Relaxed structures from a DFT study of the reaction H2 → H* + H* (dissociative adsorption) on bare Cu(110)

They can include metastable forms and reference structures, such as a clean host or a free molecule. Learned potentials proposed many of the starting structures, and made any amorphous part.

A slab (Cu72H2), relaxed in r2SCAN+rVV10 with the first 24 atoms held:
74
Lattice="10.07 0 0 0 10.6809 0 0 0 22.5" pbc="T T F"
Cu 1.259 1.78 6
Cu 3.776 1.78 6
Cu 6.294 1.78 6
Cu 8.811 1.78 6
Cu 1.259 5.34 6
Cu 3.776 5.34 6
Cu 6.294 5.34 6
Cu 8.811 5.34 6
Cu 1.259 8.901 6
Cu 3.776 8.901 6
Cu 6.294 8.901 6
Cu 8.811 8.901 6
Cu 0 0 7.259
Cu 2.518 0 7.259
Cu 5.035 0 7.259
Cu 7.552 0 7.259
Cu 0 3.56 7.259
Cu 2.518 3.56 7.259
Cu 5.035 3.56 7.259
Cu 7.552 3.56 7.259
Cu 0 7.121 7.259
Cu 2.518 7.121 7.259
Cu 5.035 7.121 7.259
Cu 7.552 7.121 7.259
Cu 1.26 1.777 8.517
Cu 3.775 1.777 8.517
Cu 6.294 1.78 8.523
Cu 8.811 1.78 8.523
Cu 1.258 5.341 8.52
Cu 3.777 5.34 8.52
Cu 6.294 5.34 8.519
Cu 8.811 5.34 8.519
Cu 1.26 8.904 8.516
Cu 3.775 8.904 8.516
Cu 6.293 8.901 8.523
Cu 8.811 8.901 8.523
Cu 0 0 9.763
Cu 2.517 0 9.81
Cu 5.035 0 9.763
Cu 7.553 0 9.765
Cu 2.517 3.56 9.761
Cu 5.036 3.561 9.762
Cu 7.552 3.563 9.763
Cu 10.069 3.561 9.762
Cu 2.517 7.121 9.761
Cu 5.036 7.12 9.762
Cu 7.552 7.118 9.763
Cu 10.069 7.12 9.762
Cu 1.255 1.781 11.072
Cu 3.779 1.781 11.072
Cu 6.298 1.787 11.08
Cu 8.807 1.787 11.08
Cu 1.257 5.34 11.076
Cu 3.777 5.34 11.076
Cu 6.293 5.34 11.078
Cu 8.811 5.34 11.078
Cu 1.255 8.9 11.072
Cu 3.779 8.9 11.072
Cu 6.298 8.894 11.08
Cu 8.807 8.894 11.08
Cu 5.054 0 12.199
Cu 7.552 0 12.215
Cu 10.05 0.001 12.198
Cu 0 3.562 12.214
Cu 2.517 3.563 12.206
Cu 5.034 3.561 12.214
Cu 7.552 3.566 12.22
Cu 0.001 7.119 12.214
Cu 2.517 7.117 12.205
Cu 5.034 7.12 12.214
Cu 7.552 7.115 12.22
Cu 2.517 0.002 12.286
H 2.119 10.661 14.001
H 2.914 10.655 14.001

A slab (Cu72H2), relaxed in r2SCAN+rVV10 with the first 24 atoms held:
74
Lattice="10.07 0 0 0 10.6809 0 0 0 22.5" pbc="T T F"
Cu 1.259 1.78 6
Cu 3.776 1.78 6
Cu 6.294 1.78 6
Cu 8.811 1.78 6
Cu 1.259 5.34 6
Cu 3.776 5.34 6
Cu 6.294 5.34 6
Cu 8.811 5.34 6
Cu 1.259 8.901 6
Cu 3.776 8.901 6
Cu 6.294 8.901 6
Cu 8.811 8.901 6
Cu 0 0 7.259
Cu 2.518 0 7.259
Cu 5.035 0 7.259
Cu 7.552 0 7.259
Cu 0 3.56 7.259
Cu 2.518 3.56 7.259
Cu 5.035 3.56 7.259
Cu 7.552 3.56 7.259
Cu 0 7.121 7.259
Cu 2.518 7.121 7.259
Cu 5.035 7.121 7.259
Cu 7.552 7.121 7.259
Cu 1.259 1.78 8.523
Cu 3.778 1.777 8.517
Cu 6.292 1.777 8.516
Cu 8.811 1.78 8.523
Cu 1.258 5.34 8.519
Cu 3.776 5.34 8.52
Cu 6.294 5.341 8.52
Cu 8.812 5.341 8.519
Cu 1.259 8.901 8.523
Cu 3.778 8.904 8.516
Cu 6.292 8.904 8.517
Cu 8.811 8.901 8.523
Cu 0 0 9.765
Cu 2.517 0 9.763
Cu 5.035 0 9.81
Cu 7.552 0 9.763
Cu 0 3.563 9.763
Cu 2.517 3.56 9.762
Cu 5.035 3.559 9.761
Cu 7.554 3.562 9.761
Cu 0 7.118 9.763
Cu 2.516 7.119 9.761
Cu 5.035 7.121 9.761
Cu 7.553 7.12 9.762
Cu 1.255 1.787 11.081
Cu 3.773 1.78 11.073
Cu 6.298 1.782 11.07
Cu 8.816 1.788 11.08
Cu 1.259 5.341 11.079
Cu 3.775 5.341 11.076
Cu 6.295 5.34 11.076
Cu 8.811 5.34 11.079
Cu 1.254 8.893 11.08
Cu 3.772 8.899 11.071
Cu 6.296 8.901 11.073
Cu 8.815 8.894 11.08
Cu 0 0 12.215
Cu 7.573 0.002 12.198
Cu 0.001 3.566 12.22
Cu 2.519 3.562 12.214
Cu 5.035 3.564 12.205
Cu 7.551 3.561 12.215
Cu -0.001 7.115 12.22
Cu 2.518 7.12 12.215
Cu 5.034 7.118 12.205
Cu 7.552 7.119 12.214
Cu 2.497 10.678 12.199
Cu 5.035 10.679 12.286
H 4.65 0.091 14.005
H 5.435 10.656 14

A slab (Cu72H2), relaxed in r2SCAN+rVV10 with the first 24 atoms held:
74
Lattice="10.07 0 0 0 10.6809 0 0 0 22.5" pbc="T T F"
Cu 1.259 1.78 6
Cu 3.776 1.78 6
Cu 6.294 1.78 6
Cu 8.811 1.78 6
Cu 1.259 5.34 6
Cu 3.776 5.34 6
Cu 6.294 5.34 6
Cu 8.811 5.34 6
Cu 1.259 8.901 6
Cu 3.776 8.901 6
Cu 6.294 8.901 6
Cu 8.811 8.901 6
Cu 0 0 7.259
Cu 2.518 0 7.259
Cu 5.035 0 7.259
Cu 7.552 0 7.259
Cu 0 3.56 7.259
Cu 2.518 3.56 7.259
Cu 5.035 3.56 7.259
Cu 7.552 3.56 7.259
Cu 0 7.121 7.259
Cu 2.518 7.121 7.259
Cu 5.035 7.121 7.259
Cu 7.552 7.121 7.259
Cu 1.259 1.78 8.52
Cu 3.777 1.78 8.519
Cu 6.293 1.78 8.519
Cu 8.811 1.78 8.52
Cu 1.257 5.343 8.516
Cu 3.776 5.341 8.523
Cu 6.294 5.341 8.523
Cu 8.813 5.344 8.517
Cu 1.257 8.898 8.517
Cu 3.776 8.901 8.523
Cu 6.294 8.901 8.523
Cu 8.813 8.898 8.517
Cu 0 -0.001 9.761
Cu 2.519 0.001 9.762
Cu 5.035 0.002 9.763
Cu 7.551 0.001 9.762
Cu 0 3.561 9.761
Cu 2.519 3.559 9.762
Cu 5.035 3.558 9.763
Cu 7.551 3.56 9.762
Cu 0 7.121 9.809
Cu 2.517 7.121 9.763
Cu 5.035 7.121 9.765
Cu 7.552 7.12 9.763
Cu 1.26 1.78 11.076
Cu 3.776 1.78 11.079
Cu 6.294 1.78 11.079
Cu 8.81 1.78 11.076
Cu 1.262 5.34 11.071
Cu 3.78 5.334 11.08
Cu 6.289 5.333 11.08
Cu 8.808 5.34 11.072
Cu 1.262 8.901 11.072
Cu 3.781 8.908 11.08
Cu 6.29 8.908 11.08
Cu 8.808 8.901 11.071
Cu 0 0.003 12.206
Cu 2.516 0.001 12.214
Cu 5.035 0.006 12.22
Cu 7.553 0.001 12.214
Cu 0 3.558 12.206
Cu 2.516 3.56 12.214
Cu 5.035 3.555 12.22
Cu 7.553 3.559 12.214
Cu 2.537 7.121 12.199
Cu 5.035 7.121 12.215
Cu 7.533 7.12 12.198
Cu 0 7.121 12.286
H 0.393 7.146 14.003
H 9.67 7.096 14.002

A slab (Cu72H2), relaxed in r2SCAN+rVV10 with the first 24 atoms held:
74
Lattice="10.07 0 0 0 10.6809 0 0 0 22.5" pbc="T T F"
Cu 1.259 1.78 6
Cu 3.776 1.78 6
Cu 6.294 1.78 6
Cu 8.811 1.78 6
Cu 1.259 5.34 6
Cu 3.776 5.34 6
Cu 6.294 5.34 6
Cu 8.811 5.34 6
Cu 1.259 8.901 6
Cu 3.776 8.901 6
Cu 6.294 8.901 6
Cu 8.811 8.901 6
Cu 0 0 7.259
Cu 2.518 0 7.259
Cu 5.035 0 7.259
Cu 7.552 0 7.259
Cu 0 3.56 7.259
Cu 2.518 3.56 7.259
Cu 5.035 3.56 7.259
Cu 7.552 3.56 7.259
Cu 0 7.121 7.259
Cu 2.518 7.121 7.259
Cu 5.035 7.121 7.259
Cu 7.552 7.121 7.259
Cu 1.26 1.777 8.517
Cu 3.775 1.777 8.517
Cu 6.294 1.78 8.524
Cu 8.811 1.78 8.523
Cu 1.258 5.341 8.52
Cu 3.776 5.34 8.521
Cu 6.294 5.341 8.519
Cu 8.811 5.341 8.519
Cu 1.26 8.904 8.517
Cu 3.774 8.904 8.517
Cu 6.293 8.901 8.524
Cu 8.811 8.901 8.524
Cu 0 -0.001 9.764
Cu 2.517 0 9.81
Cu 5.035 0 9.764
Cu 7.553 0 9.766
Cu 2.517 3.559 9.761
Cu 5.036 3.561 9.762
Cu 7.552 3.563 9.763
Cu 10.069 3.562 9.762
Cu 2.517 7.122 9.761
Cu 5.035 7.12 9.762
Cu 7.552 7.118 9.764
Cu 10.068 7.12 9.762
Cu 1.255 1.781 11.072
Cu 3.78 1.781 11.073
Cu 6.298 1.787 11.082
Cu 8.807 1.788 11.081
Cu 1.258 5.34 11.076
Cu 3.778 5.34 11.077
Cu 6.294 5.341 11.08
Cu 8.811 5.341 11.079
Cu 1.256 8.9 11.074
Cu 3.779 8.9 11.073
Cu 6.298 8.894 11.081
Cu 8.808 8.893 11.081
Cu 5.055 0 12.2
Cu 7.553 0 12.216
Cu 10.051 0 12.2
Cu 0.001 3.562 12.215
Cu 2.517 3.562 12.207
Cu 5.034 3.561 12.215
Cu 7.553 3.566 12.221
Cu 0.002 7.119 12.215
Cu 2.518 7.117 12.206
Cu 5.034 7.12 12.215
Cu 7.552 7.115 12.221
Cu 2.518 0.002 12.286
H 2.131 10.666 14.007
H 2.925 10.674 14.002

A slab (Cu72H2), relaxed in r2SCAN+rVV10 with the first 24 atoms held:
74
Lattice="10.07 0 0 0 10.6809 0 0 0 22.5" pbc="T T F"
Cu 1.259 1.78 6
Cu 3.776 1.78 6
Cu 6.294 1.78 6
Cu 8.811 1.78 6
Cu 1.259 5.34 6
Cu 3.776 5.34 6
Cu 6.294 5.34 6
Cu 8.811 5.34 6
Cu 1.259 8.901 6
Cu 3.776 8.901 6
Cu 6.294 8.901 6
Cu 8.811 8.901 6
Cu 0 0 7.259
Cu 2.518 0 7.259
Cu 5.035 0 7.259
Cu 7.552 0 7.259
Cu 0 3.56 7.259
Cu 2.518 3.56 7.259
Cu 5.035 3.56 7.259
Cu 7.552 3.56 7.259
Cu 0 7.121 7.259
Cu 2.518 7.121 7.259
Cu 5.035 7.121 7.259
Cu 7.552 7.121 7.259
Cu 1.259 1.774 8.521
Cu 3.776 1.773 8.513
Cu 6.294 1.781 8.517
Cu 8.809 1.775 8.518
Cu 1.265 5.346 8.523
Cu 3.773 5.346 8.523
Cu 6.288 5.347 8.523
Cu 8.813 5.336 8.52
Cu 1.259 8.906 8.519
Cu 6.295 8.901 8.52
Cu 8.81 8.9 8.516
Cu 3.778 8.909 8.551
Cu 5.037 0.002 9.766
Cu 2.517 3.56 9.76
Cu 5.037 3.56 9.755
Cu 7.552 3.556 9.758
Cu 10.068 3.551 9.76
Cu 2.526 7.133 9.779
Cu 5.033 7.135 9.779
Cu 7.551 7.117 9.76
Cu 10.066 7.117 9.762
Cu 0 10.68 9.78
Cu 2.517 10.678 9.789
Cu 7.551 10.679 9.766
Cu 1.268 1.783 11.07
Cu 3.767 1.786 11.058
Cu 6.289 1.774 11.074
Cu 8.817 1.775 11.071
Cu 1.253 5.326 11.069
Cu 3.781 5.33 11.072
Cu 6.298 5.325 11.078
Cu 8.809 5.33 11.074
Cu 1.249 8.88 11.056
Cu 6.304 8.896 11.073
Cu 8.817 8.911 11.082
Cu 3.77 8.904 11.175
Cu 5.039 0.03 12.239
Cu 7.559 0.008 12.2
Cu 5.036 3.548 12.21
Cu 7.554 3.548 12.214
Cu 2.521 3.564 12.212
Cu 10.066 3.56 12.212
Cu 2.506 7.066 12.22
Cu 5.049 7.077 12.222
Cu 7.557 7.111 12.206
Cu 10.062 7.103 12.206
Cu 0.027 0.008 12.273
Cu 2.481 0.009 12.346
H 3.805 9.713 12.794
H 1.215 0.087 13.376

A slab (Cu72H2), relaxed in r2SCAN+rVV10 with the first 24 atoms held:
74
Lattice="10.07 0 0 0 10.6809 0 0 0 22.5" pbc="T T F"
Cu 1.259 1.78 6
Cu 3.776 1.78 6
Cu 6.294 1.78 6
Cu 8.811 1.78 6
Cu 1.259 5.34 6
Cu 3.776 5.34 6
Cu 6.294 5.34 6
Cu 8.811 5.34 6
Cu 1.259 8.901 6
Cu 3.776 8.901 6
Cu 6.294 8.901 6
Cu 8.811 8.901 6
Cu 0 0 7.259
Cu 2.518 0 7.259
Cu 5.035 0 7.259
Cu 7.552 0 7.259
Cu 0 3.56 7.259
Cu 2.518 3.56 7.259
Cu 5.035 3.56 7.259
Cu 7.552 3.56 7.259
Cu 0 7.121 7.259
Cu 2.518 7.121 7.259
Cu 5.035 7.121 7.259
Cu 7.552 7.121 7.259
Cu 1.257 1.773 8.518
Cu 3.777 1.774 8.516
Cu 6.295 1.779 8.515
Cu 8.81 1.78 8.513
Cu 1.262 5.341 8.523
Cu 3.772 5.34 8.524
Cu 6.29 5.341 8.52
Cu 8.813 5.341 8.52
Cu 1.257 8.907 8.517
Cu 3.776 8.908 8.517
Cu 6.294 8.902 8.515
Cu 8.808 8.901 8.514
Cu 2.516 0.001 9.798
Cu 5.035 0 9.776
Cu 7.552 0.001 9.765
Cu 2.516 3.557 9.766
Cu 5.038 3.555 9.764
Cu 7.552 3.56 9.759
Cu 10.065 3.557 9.762
Cu 2.516 7.124 9.766
Cu 5.036 7.125 9.762
Cu 7.55 7.121 9.761
Cu 10.066 7.124 9.763
Cu 10.067 10.68 9.776
Cu 1.263 1.78 11.063
Cu 3.768 1.78 11.064
Cu 6.286 1.768 11.071
Cu 8.814 1.769 11.069
Cu 1.252 5.341 11.074
Cu 3.778 5.34 11.074
Cu 6.297 5.341 11.08
Cu 8.805 5.342 11.079
Cu 1.264 8.9 11.065
Cu 3.767 8.901 11.064
Cu 6.285 8.912 11.068
Cu 8.815 8.91 11.068
Cu 7.55 3.549 12.203
Cu 2.513 3.572 12.206
Cu 5.035 3.562 12.207
Cu 10.064 3.563 12.204
Cu 2.516 7.108 12.207
Cu 5.036 7.12 12.203
Cu 7.55 7.133 12.206
Cu 10.066 7.12 12.206
Cu 7.55 10.679 12.194
Cu 0.034 10.679 12.265
Cu 4.994 10.679 12.267
Cu 2.513 0.001 12.396
H 1.202 10.676 13.378
H 3.829 10.675 13.379

A slab (Cu72H2), relaxed in r2SCAN+rVV10 with the first 24 atoms held:
74
Lattice="10.07 0 0 0 10.6809 0 0 0 22.5" pbc="T T F"
Cu 1.259 1.78 6
Cu 3.776 1.78 6
Cu 6.294 1.78 6
Cu 8.811 1.78 6
Cu 1.259 5.34 6
Cu 3.776 5.34 6
Cu 6.294 5.34 6
Cu 8.811 5.34 6
Cu 1.259 8.901 6
Cu 3.776 8.901 6
Cu 6.294 8.901 6
Cu 8.811 8.901 6
Cu 0 0 7.259
Cu 2.518 0 7.259
Cu 5.035 0 7.259
Cu 7.552 0 7.259
Cu 0 3.56 7.259
Cu 2.518 3.56 7.259
Cu 5.035 3.56 7.259
Cu 7.552 3.56 7.259
Cu 0 7.121 7.259
Cu 2.518 7.121 7.259
Cu 5.035 7.121 7.259
Cu 7.552 7.121 7.259
Cu 1.26 1.787 8.518
Cu 3.772 1.79 8.523
Cu 6.292 1.777 8.511
Cu 8.815 1.79 8.518
Cu 3.776 5.343 8.519
Cu 6.294 5.338 8.519
Cu 1.254 8.891 8.518
Cu 3.778 8.904 8.511
Cu 6.298 8.89 8.523
Cu 8.81 8.893 8.518
Cu 1.259 5.345 8.55
Cu 8.811 5.336 8.55
Cu 0 0 9.749
Cu 2.521 0.007 9.75
Cu 5.035 0 9.754
Cu 0.006 3.575 9.784
Cu 2.511 3.576 9.78
Cu 5.037 3.557 9.762
Cu 7.546 3.555 9.762
Cu 2.523 7.126 9.762
Cu 5.033 7.124 9.762
Cu 7.559 7.105 9.78
Cu 10.064 7.106 9.784
Cu 7.548 10.674 9.75
Cu 8.806 1.747 11.041
Cu 1.264 8.934 11.041
Cu 1.253 1.775 11.074
Cu 3.779 1.761 11.064
Cu 6.298 1.776 11.073
Cu 3.787 5.337 11.075
Cu 6.283 5.344 11.075
Cu 3.772 8.905 11.073
Cu 6.291 8.92 11.064
Cu 8.817 8.906 11.073
Cu 1.272 5.341 11.164
Cu 8.798 5.34 11.164
Cu 0 0 12.213
Cu 5.035 0 12.217
Cu 7.551 0.001 12.214
Cu 2.53 3.508 12.217
Cu 5.036 3.539 12.201
Cu 7.538 3.519 12.244
Cu 5.034 7.142 12.201
Cu 2.532 7.162 12.244
Cu 7.541 7.173 12.217
Cu 2.519 10.679 12.214
Cu 10.057 3.488 12.258
Cu 0.013 7.193 12.258
H 8.797 4.471 12.808
H 1.273 6.209 12.808

A slab (Cu72H2), relaxed in r2SCAN+rVV10 with the first 24 atoms held:
74
Lattice="10.07 0 0 0 10.6809 0 0 0 22.5" pbc="T T F"
Cu 1.259 1.78 6
Cu 3.776 1.78 6
Cu 6.294 1.78 6
Cu 8.811 1.78 6
Cu 1.259 5.34 6
Cu 3.776 5.34 6
Cu 6.294 5.34 6
Cu 8.811 5.34 6
Cu 1.259 8.901 6
Cu 3.776 8.901 6
Cu 6.294 8.901 6
Cu 8.811 8.901 6
Cu 0 0 7.259
Cu 2.518 0 7.259
Cu 5.035 0 7.259
Cu 7.552 0 7.259
Cu 0 3.56 7.259
Cu 2.518 3.56 7.259
Cu 5.035 3.56 7.259
Cu 7.552 3.56 7.259
Cu 0 7.121 7.259
Cu 2.518 7.121 7.259
Cu 5.035 7.121 7.259
Cu 7.552 7.121 7.259
Cu 1.257 1.781 8.516
Cu 3.777 1.776 8.519
Cu 6.295 1.773 8.549
Cu 8.811 1.78 8.519
Cu 1.261 5.344 8.519
Cu 3.781 5.335 8.522
Cu 6.292 5.335 8.522
Cu 8.806 5.335 8.521
Cu 1.258 8.906 8.515
Cu 3.775 8.907 8.518
Cu 6.294 8.906 8.511
Cu 8.813 8.9 8.516
Cu 0 0.002 9.765
Cu 2.517 0.002 9.779
Cu 5.033 0.002 9.787
Cu 5.044 3.548 9.778
Cu 7.55 3.547 9.776
Cu 0 3.564 9.76
Cu 2.513 3.564 9.761
Cu -0.001 7.126 9.757
Cu 2.515 7.127 9.758
Cu 5.036 7.121 9.757
Cu 7.556 7.122 9.755
Cu 7.555 10.68 9.764
Cu 1.264 1.772 11.078
Cu 3.767 1.801 11.057
Cu 8.822 1.786 11.069
Cu 1.253 5.351 11.071
Cu 3.772 5.355 11.066
Cu 6.299 5.353 11.069
Cu 8.816 5.357 11.075
Cu 1.265 8.907 11.067
Cu 3.784 8.896 11.062
Cu 6.286 8.897 11.054
Cu 8.806 8.909 11.071
Cu 6.288 1.778 11.167
Cu 0.004 3.57 12.204
Cu 2.511 3.582 12.203
Cu 5.025 3.615 12.218
Cu 7.567 3.605 12.218
Cu 0.001 7.135 12.211
Cu 2.514 7.122 12.209
Cu 5.037 7.121 12.209
Cu 7.553 7.135 12.209
Cu 0.007 10.673 12.198
Cu 7.554 10.653 12.236
Cu 2.546 10.673 12.271
Cu 4.999 10.669 12.341
H 6.318 0.96 12.797
H 3.732 10.628 13.376
